MACE-MPA-0 (machine-learned potential) run on TiGaSb (100) surface (Fdd2), 6.7 Å film finished: surface energy per unit area = 0.99 J m⁻²
LDA run on TiNbO4 (100) surface (I-4m2), 3.9 Å film (remark: doubtful: it includes the strain energy of another functional's geometry) finished: surface energy per unit area = 0.84 J m⁻²
PBE run on Sn2CGe (11-20) surface (R3m), 5.9 Å film (remark: doubtful: it includes the strain energy of another functional's geometry) finished: surface energy per unit area = 0.32 J m⁻²
PET-OMat-S (machine-learned potential) run on delafossite silver indium oxide (11-20) surface (R-3m), 8.2 Å film finished: surface energy per unit area = 0.82 J m⁻²